According to r2SCAN+rVV10, SiMe3(NMe2) adsorbed on fluorinated anatase TiO2(001), with 4.7 terminal F per nm² (intact molecule, surface coverage 0.78 nm^-2) (remark: not checked against measurements; the real surface's reconstruction is left out) has an adsorption energy E_ads (negative = exothermic) of -1.35 eV. At the r²SCAN level, non-polar orthorhombic (Pbcn) Hf0.5Zr0.5O2 with Se on 3.12% of the anion sites (unstressed, disorder represented by a single Hf16Zr16O62Se2 quasirandom cell) (remark: not checked against measurements) shows a ΔE relative to the polar Pca2_1 phase of -3.2 meV per formula unit. According to r2SCAN+rVV10, a top Pb atom (originally bonded to 7 F) carrying 1 CO on β-PbF2(111) (1.35 nm² cell) (remark: a state may be metastable) has a Pb Bader charge of 1.52 e, a net Bader charge of all ligands of -0.03 e, an outward relaxation of the Pb atom of 0.94 angstrom, a shortest Pb–surface bond length of 2.31 angstrom and a number of bonds still linking the Pb atom to the surface of 3. At the r2SCAN on HSE06 geometries level, Nb_Hf in baddeleyite-type HfO2 (spin-1/2 center with charge 0 and roughly C1 symmetry) shows a net unpaired spin on all hafnium atoms combined of 0.05 electrons, a net unpaired spin on all niobium atoms combined of 0.75 electrons and a net unpaired spin on all oxygen atoms combined of 0.20 electrons. At the TASK level, an O vacancy with added S near the interface of amorphous Al2O3 on β-Ga2O3(-201) (1.1 Å into the amorphous Al2O3 from interface 1) (remark: one site in one model; a metastable level in HSE06; the passivant doesn't stay bonded at the defect; includes a wider rearrangement of the stack; the same calculation in HSE06 missed its lab check) shows an ε(+4/+3) above the β-Ga2O3 valence band maximum of 1.44 eV. According to DD-PBE0 on HSE06 geometries, Pt on Ga's site in zinc-blende GaAs (space group F-43m) (charge +1, spin 1, about Cs symmetry, nucleus: Pt with 4 As at 2.42 to 2.44 Å, part of the defect and with the most spin) (remark: the ground state is unsure; sensitive to the k-mesh) has an atomic spin population (Voronoi partitioning) of 0.554 electrons. At the r2SCAN+rVV10 on r2SCAN geometries level, brittle cleavage parallel to the (10-14) crystallographic plane of hexagonal AlN (space group No. 186) (wz, cut across an interplanar spacing of 0.38 Å, Al outermost on each side) (remark: not checked against measurements; the clean faces are a reconstruction, which may need heat to form; may depend on the slab's thickness) shows a relaxed cleavage energy (sum over both faces, 1×1 cell) of 6.51 J m-2. According to r2SCAN+rVV10, rock salt AlN with Fe on 8.33% of the cation sites (stress-free, one quasi-random Al44Fe4N48 cell) (remark: not checked against measurements; an electronic state is unsure) has a lattice constant a of 4.056 angstrom. At the r2SCAN on HSE06 geometries level, the Al_La–Ge_La complex in A-La2O3 (charge 0, spin 1/2, about C1 symmetry, nucleus: Ge with 3 O at 1.80 to 1.83 Å, part of the defect and with the most spin) (remark: this charge is never the stable one) shows a CQ(⁷³Ge) of -13.9 MHz and an atomic spin population (Voronoi partitioning) of 0.491 electrons. According to HISS, an As• defect bonded to one each of Al, Ga and In near the Al2O3/In0.5Ga0.5As(001) (As-terminated) interface (1.1 Å into the In0.5Ga0.5As from interface 1, the upper As-terminated (001) face of In0.5Ga0.5As against Al2O3, total charge 0, reaction: among the atoms of As-H + HF, a step that breaks As-H, Al-O and F-H and forms As-As, O-Al, O-Al, Al-O, Al-O and H-H) (remark: one path at one site in one model; a more direct path may be much lower; an end point may not be fully relaxed; may include a change elsewhere in the stack; not checked against measurements) has a forward activation energy of 0.17 eV and a backward barrier of 1.65 eV. At the ωB97M-V//ωB97X-D3(BJ) level, the ligand-exchange pathway from RuH(O)F3 + SiH4 to RuH2(O)F2 + SiH3F in the gas phase (remark: not checked against measurements; a species has a lower, rearranged form) shows an activation enthalpy ΔH‡ at 298 K for the singlet pathway from isolated reactants of 49.5 kJ/mol. At the HSE06 level, La on Zr's site next to Ta on Zr's site in monoclinic ZrO2 (space group P21/c) (in its lowest form at each charge) (remark: the supercell may bias an open shell's anisotropy; not checked against measurements) shows a lowest principal value of the elastic dipole tensor for q = -1, EF = E_VBM (positive = expansive) of 9.4 eV, a middle of the three eigenvalues of the elastic dipole P, charge state q = -1, Fermi level pinned at the VBM, P > 0 for expansion of 14.6 eV and a largest elastic dipole eigenvalue at charge -1, Fermi energy at the valence-band maximum (positive if the lattice expands) of 19.0 eV. At the optB88-vdW//rev-vdW-DF2 level, adsorbed (CH3)3CNH2 → adsorbed CH3C(CH2)(CH3)NH2 + adsorbed H on Ru(0001) bearing 3.1 Me-amd ligands per nm² (1.59 nm² cell, Me-amd: N,N'-dimethylacetamidinate) (remark: the same calculation in rev-vdW-DF2 missed its lab check on clean surfaces' barriers) shows an ETS − EIS, with the adsorbed reactant as initial state of 1.27 eV and an energy of the activated complex relative to the reactant in the gas phase of 0.75 eV. At the GGA-PBEsol level, atomic site-swapping disorder in hexagonal Al3Zr4 (space group No. 191) (degree of long-range order η = 0.01, 1 for perfect order, 0 for a random alloy) (remark: the lattice partly rebuilt itself on relaxing; a cell changed shape, which a film might not allow) shows a d_min(Al–Al) of 2.45 angstrom, a smallest separation between any aluminum atom and its nearest zirconium neighbour of 2.63 angstrom and a d_min(Zr–Zr) of 2.54 angstrom. According to RPBE on r2SCAN geometries, one impact of a neutral 25 eV Ne atom on clean (100) surface of silicon with buckled dimers in a p(2×2) arrangement (normal impact on a slab at 0 K, aimed 0.1 Å away from the topmost Si, with a top Si atom 0.10 Å off the incident axis and another Si, 1.4 Å deep, 1.82 Å off it, taken when the force acting on the projectile is strongest) (remark: not checked against measurements; one trajectory, not a mean) has a potential energy referenced to the undisturbed surface and a distant projectile of 14.76 eV. According to HSE06 on r2SCAN geometries, a Ga atom (bonded to 5 O; 2.47 Å from the defect) at an O vacancy (charge +2; the missing O was bonded to 2 In and 2 Ga; nearest metals In at 2.1 Å, Ga at 2.2 Å, In at 2.2 Å, Ga at 2.5 Å and Ga at 3.7 Å) in In-Ga-O in the amorphous phase (In:Ga at. ratio 2:1) (remark: such values missed their lab check; a learned potential made the glass) has a gallium-71 quadrupolar coupling C_Q of 18.3 MHz.